Computed values

According to PBEsol on HSE06 geometries, manganese at the gallium position in monoclinic IGZO (InGaZnO4) (space group P2/m, #10) (Ga and Zn ordered in rows, charge 0, spin 2, about Cs symmetry, nucleus: O with 2 Zn at 1.96 Å, 1 Mn at 1.97 Å and 1 Ga at 2.08 Å, 1.97 Å from the atom with the most spin) has an isotropic part of the ¹⁷O hyperfine tensor of -8.69 MHz, a ¹⁷O anisotropic HFCC A_aniso (A∥ = A_iso + 2A_aniso) of 1.13 MHz, a ¹⁷O NQCC of 1.29 MHz and an integrated spin magnetization in the atom's Voronoi volume of 0.093 electrons. At the HSE06-D3(BJ)//r²SCAN+rVV10 level, the etch step (*O)2SiF2 + COF2(g) → (*O)SiF3 + *OCOF (COF2 breaking the Si-O back bond) on α-quartz SiO2(0001) surface with 9.7 geminal OH groups per nm² (1.44 nm² slab model) (remark: r2SCAN+rVV10 missed its lab check on barriers) shows a barrier height ΔE‡ above the adsorbed pre-reaction complex of 2.78 eV, a saddle-point energy relative to the separated-reactant asymptote of 2.41 eV, a ΔE‡_rev of 1.58 eV and an effective barrier (largest energy rise from an earlier to a later state along the pathway) of 2.78 eV. According to r²SCAN+rVV10, the reaction Si-H + HF → Si-F + H2 of one molecule with one Si-H bond in hydrogenated amorphous silicon nitride (a-SiN:H, 20 at.% H, Si44N62H26 supercell) (at one 1.48 Å bond picked for a low transition state, with the attacked Si bonded to H at 1.48, N at 1.71, N at 1.76 and N at 1.79 Å, and the leaving H to 1 Si, at the transition state) (remark: the glass is a bond-switching model; other bonds change too; the highest of 2 saddles; a higher saddle may lie on the way) has an imaginary normal-mode frequency with the remainder of the glass matrix immobilized of 186 cm⁻¹, a Si(attacked)–H(leaving) distance of 1.98 angstrom, a Si–F_mol distance at the attacked Si of 3.62 angstrom, a d(F_molecule–H_transferred) of 1.59 angstrom and a distance between the leaving H and the transferred H of 0.80 angstrom. At the r²SCAN+rVV10 level, the band of the Ge-Si stretch of SiH2 bonded to C and Ge (one mode per cell) at the reacting site after the step SiH3CH3(g) → SiH2CH3* + H* (at neighbouring atoms of two dimers in one row (bare Ge and bare Ge)) on clean Si(001)-2×1 (2.4 nm² cell) (remark: the product may have lower forms) shows an ω_harm of 350 cm⁻¹ and an ω_harm (D in place of H) of 337 cm⁻¹. At the RPBE//r²SCAN+rVV10 level, the reaction C3H7ClSi* → C3H7* + ClSi* at a full inhibitor layer of trichloro(propyl)silane (bound by Si(nPr)Cl3 → SiC3H7Cl* + 2 Cl*; 1.3 per nm²) on bare (0001) face of ruthenium (slab cell with a surface area of 1.57 nm²) (remark: r2SCAN+rVV10 missed its lab check on layers' densities and losses; the products may lie far above their lowest places) shows an E_rxn, adsorbed final state of 0.32 eV. According to RPBE//rev-vdW-DF2, Mo(NH2)F4 adsorbed on Mo/N-terminated β-Mo2N(001) (remark: the same calculation in rev-vdW-DF2 missed its lab check) has a formation energy relative to Mo(s), HF(g), NH3(g) and H2(g) of -4.49 eV. At the harmonic transition-state theory on optB88-vdW//rev-vdW-DF2 level, *Zn(C2H5)Cl → *Zn(C2H5) + *Cl over Mo(110) (remark: the same calculation in rev-vdW-DF2 missed its lab check on barriers; no saddle, as the path falls straight to the products; a reactant or product has no intact minimum) shows a log10(k_rev/s⁻¹) at 300 °C, per site at unit coverages of 3.9. According to PBE0-D3(BJ), the gas-phase reaction AlH(CH3)Cl → Al(CH3) + HCl has a size of the transition state's single imaginary frequency of 790 cm⁻¹, a length of the breaking Al-Cl bond in the transition state of 2.62 angstrom, a length of the breaking Al-H bond in the transition state of 1.752 angstrom and a Cl–H distance in the transition state, forming bond of 1.569 angstrom. At the DFT (PBEsol) level, hexagonal zirconium diboride (ZrB2) (space group P6/mmm, #191) (AlB2 structure, sheared on the (0001) plane in the [2-1-10] direction, all other stresses zero) (remark: past the first instability in r2SCAN) shows a true shear stress at a shear strain of 24.5% of 43.6 GPa, a true shear stress at a shear strain of 28% of 44.1 GPa and a true shear stress at a shear strain of 31.5% of 43.1 GPa. According to r2SCAN meta-GGA, selenium at the sulfur position in tungstenite (tungsten disulfide) (space group P63/mmc, #194) (2H phase, at the experimental lattice parameters, q = 0) (remark: such values missed their lab check, which had only other elements) has a W 4f ΔBE (initial state, defective minus perfect crystal, 3-atom average at 2.5 Å from the defect center) of -0.06 eV, a S 2p ΔBE (initial state, defective minus perfect crystal, 6-atom average at 3.2 Å from the defect center) of 0.00 eV, a S 2p XPS binding energy shift from the pristine host (initial-state approximation, one atom 3.3 Å away from the defect center) of -0.02 eV, a S 2p ΔBE (initial state, defective minus perfect crystal, 3-atom average at 3.4 Å from the defect center) of 0.02 eV, a W 4f ΔBE (initial state, defective minus perfect crystal, 2-atom average at 4.0 Å from the defect center) of -0.01 eV and a S 2p ΔBE (initial state, defective minus perfect crystal, 2-atom average at 4.6 Å from the defect center) of -0.02 eV. At the r²SCAN+rVV10 level, the reaction [C4H7O]* + Hf(MeCp)2Me(OMe) → Me* + [C4H7O]Hf(MeCp)2(OMe)* (Hf(MeCp)2Me(OMe) = methoxo(methyl)bis(methylcyclopentadienyl)hafnium) at a full inhibitor layer of butanal (bound by butanal → C4H7O* + ½ H2; 4.0 per nm²) on bare (110) face of tungsten (slab cell with a surface area of 1.48 nm²) (remark: not checked against measurements; a product has no bond to the surface, and might desorb) shows a reaction energy from the separated reactants to the adsorbed products of -0.57 eV. At the r²SCAN+rVV10 level, hexafluoroacetylacetone (enol) adsorbed on fluorinated monoclinic HfO2(-111), with 18.3 F per nm² (undissociated, 0.76 molecules/nm²) (remark: the surface is metastable, as it has a lower form; a bond of the surface opens) shows a Bader charge on the adsorbate (net, positive for electron loss) of 0.07 e and a change in vacuum level on adsorption of -0.57 eV. At the HSE06 hybrid DFT level, Na on Al's site in alpha-Al2O3 (space group R-3c) (in its lowest form at each charge) (remark: the supercell may bias an open shell's anisotropy; not checked against measurements) shows a minimum principal component of the elastic dipole tensor, charge state -1, Fermi level at the valence band maximum (positive for expansion) of 9.9 eV, an intermediate principal double-force moment of the defect (elastic dipole, positive = expansive), charge -1, Fermi level at the top of the valence band of 15.7 eV and a maximum eigenvalue of the elastic dipole tensor P_ij for q = -1 and E_F = E_VBM (positive = expansive) of 20.7 eV. At the HSE06 (partly with r²SCAN force constants) + T-matrix and Boltzmann transport level, titanium at the gallium position in zinc blende gallium phosphide (charge +1, defect conc. 1E20 cm-3, w/o free-carrier scattering) (remark: the same calculation in r2SCAN missed its lab check on dopants that give free carriers; the defect's scattering is probably a little low; from a small supercell, whose images affect the defect strongly) shows an average defect scattering rate of 0.5 THz phonons from the force-constant difference alone of 0.020 ns⁻¹, an average defect scattering rate of 1 THz phonons from the force-constant difference alone of 0.36 ns⁻¹, an average defect scattering rate of 1.5 THz phonons from the force-constant difference alone of 2.3 ns⁻¹, an average defect scattering rate of 2 THz phonons from the force-constant difference alone of 9.8 ns⁻¹ and an average defect scattering rate of 3 THz phonons from the force-constant difference alone of 50 ns⁻¹. At the ωB97M-V//ωB97X-D3(BJ) level, gaseous SiCpH2 (name: (cyclopentadienyl)dihydridosilicon) shows an energy change on structural relaxation of the cation after vertical ionization of -1.60 eV and an energy of the relaxed, rearranged anion relative to the anion at the neutral geometry of -0.67 eV. At the RPBE//rev-vdW-DF2 level, the bond-breaking step RhCl2* → RhCl* + Cl* on chlorine-precovered rhodium (211), 3.7 Cl nm⁻² (lateral cell area: 1.07 nm²) shows a forward activation barrier from the adsorbed reactant of 0.44 eV, a transition-state energy relative to the separately adsorbed products of 0.34 eV and a change in apparent activation energy relative to the clean surface, both measured from the gas phase of 1.04 eV. According to ωB97X-D3(BJ), the gas-phase ligand exchange MoOCl3 + Al(CH3)3 → MoO(CH3)Cl2 + Al(CH3)2Cl has a d(Mo–C) of the new bond in the first product of 2.08 angstrom, a Mayer's bond order for the new molybdenum-carbon bond in the first-listed product of 1.12, a Hirshfeld partial charge on the Mo atom of the first product of 0.76 e, an interatomic distance R(Al-Cl) of the newly created bond in the second product of 2.11 angstrom, a second-product Mayer bond order for the newly created Al–Cl bond of 1.14 and a q_Hirshfeld(Al) in product 2 of 0.58 e. At the HSE06 hybrid DFT level, interstitial P in zinc-blende AlAs (space group F-43m) (with the pure elements as reservoirs) (remark: a lower state may be missing; the guest may have taken a host atom's site; not checked against measurements) shows a formation energy at the VBM for charge state +1 of 2.30 eV. At the HSE06 hybrid DFT level, MnP-type platinum monogermanide (space group Pnma, #62) (crystal structure from r2SCAN, cell edges b, a, c in order of increasing length) shows a (ρ₀λ)_a, constant mean free path of 17.9 ×10⁻¹⁶ Ω m², a ρ₀λ product along b (constant mean free path approximation) of 16.1 ×10⁻¹⁶ Ω m², a ρ₀λ product along c (constant mean free path approximation) of 20.9 ×10⁻¹⁶ Ω m² and a resistivity-mean free path product ρλ in the constant-λ approximation (from the orientationally averaged conductivity) of 18.1 ×10⁻¹⁶ Ω m². According to PBEsol on rescaled r²SCAN geometries (VASP), Ge on P's site at the intrinsic stacking fault on (111) in AlP (space group F-43m) (charge -1, relative to its site in the bulk on the polar fault's lower-energy side) (remark: not checked against measurements; uncertain by about 0.005 eV from the potential step across the fault) has a site energy at 0.4 Å from the fault center toward the anion face (hexagonal stacking) of 0.008 eV, an E_seg (hexagonal stacking, 2.8 Å from the fault midplane toward the cation face) of 0.046 eV and a site energy at 3.6 Å from the fault center toward the anion face (cubic stacking) of -0.009 eV. At the transition-state theory on ωB97M-V//r²SCAN+rVV10 level, bis(ethylcyclopentadienyl)ruthenium adsorbed on a full inhibitor layer of acetic acid (bound by AcOH + NH2* → C2H3O2* + NH3; 4.3 per nm²) on a-Si3N4 with an areal density of 4.3 per nm² for NH2 and 4.3 per nm² for NH (surface cell area 1.16 nm², p = 10 Pa) (remark: not checked against measurements; one patch of a glass that a learned potential made; the slab has a lower form; with estimated vibrations) shows a log10(equilibrium coverage) of the molecularly adsorbed species at 250 °C, as a fraction of sites and with reactions neglected of -5.6. At the HSE06-D3(BJ)//r²SCAN+rVV10 level, the etch reaction NiO(s) + 2 Hacnac(g) → Ni(acnac)2(g) + H2O(g) (acnac = 4-iminopent-2-en-2-olate) of NiO bulk (space group Fm-3m) (remark: only r2SCAN+rVV10 has a lab check's verdict) shows an overall reaction energy, normalised to the number of atoms removed of 0.31 eV. According to RPBE + transition-state theory with r²SCAN vibrations, the Sc adatom on Al/Sc-terminated L12 Al3Sc(100) (ideal cut, lowest-energy termination) (remark: the same calculation in r2SCAN missed its lab check on pure metals' adatoms; uses lower magnetic states in which it wasn't relaxed) has a lg D_defect (D in cm²/s, 300 °C) of -5.5, a log10 of the surface mass-transport diffusivity δD (cm³/s) at 100 °C, stoichiometric crystal of -46.4, a log10 of the surface mass-transport diffusivity δD (cm³/s) at 300 °C, stoichiometric crystal of -33.4 and a log10 of the surface mass-transport diffusivity δD (cm³/s) at 400 °C, stoichiometric crystal of -29.8. At the r2SCAN meta-GGA level, an O atom (bonded to 1 In and 2 Ga at 1.83 to 2.44 Å) in indium gallium oxide (amorphous, 1 In per 2 Ga) (pristine, quenched model 2) (remark: such values missed their lab check; a learned potential made the glass) shows a ¹⁷O quadrupole coupling constant (C_Q) of 4.62 MHz and a quadrupole asymmetry parameter η of 0.54. At the B2GP-PLYP-D3(BJ)//ωB97X-D3(BJ) level, dissociative electron ionisation of an isolated WF5(NH2) molecule giving neutral WF4(NH2), F⁺ and 2 outgoing electrons (remark: not checked against measurements) shows a thermochemical threshold E_th(0 K) of 21.79 eV.